At the RPBE//rev-vdW-DF2 level, the reaction Rh(acac)(CO)2* → Rh(acac)(CO)* + CO* on Rh(111) precovered with 15.9 Zn per nm² (1.57 nm² cell, acac: acetylacetonate) (remark: it binds differently on the clean surface) shows an energy of the transition state less that on the clean surface, both relative to the gas of 1.82 eV. At the RPBE//rev-vdW-DF2 level, the reaction Ru(CH2CHCH2)2(cod)* → Ru(CH2CHCH2)(CH2CHCH)(cod)* + H* on Ru(0001) precovered with 7.5 NH per nm² (1.59 nm² cell, cod: 1,5-cyclooctadiene) (remark: the layer has a lower arrangement that the search missed; it binds differently on the clean surface) shows an energy of the transition state less that on the clean surface, both relative to the gas of 0.93 eV. According to rev-vdW-DF2, the bond-breaking step CH<sub>3</sub>CH<sub>2</sub>I* → C<sub>2</sub>H<sub>5</sub>* + iodine adatom on molybdenum (110) with a preadsorbed C<sub>6</sub>H<sub>6</sub> density of 1.7 nm⁻² (1.75 nm² cell) (remark: this method missed its lab check on clean surfaces' barriers; the clean surface's cell may differ in width; further bonds break past the saddle) has an energy of the transition state less that on the clean surface, both relative to the gas of -0.14 eV. At the r²SCAN+rVV10//rev-vdW-DF2 level, O<sub>2</sub>* → 2 O* on Cp-precovered Ir(211) (1.6 Cp/nm²) (1.82 nm² cell) (remark: the same calculation in rev-vdW-DF2 missed its lab check on clean surfaces' barriers; the clean surface's value is doubtful; the clean surface's cell may differ in width) shows an energy of the transition state less that on the clean surface, both relative to the gas of -0.05 eV.